| compound | method | net change in energy since the start [eV] |
|---|---|---|
| Si: the Si(001) surface with 1 B, 2 Cl and 1 H added, structure abcf92 | PBEsol | 0.12 |